Simulation summary

orthorhombic ScFeO3 (space group No. 38) / mBEEF (remark: not the ground state) / net moment: 1.0 μB per atom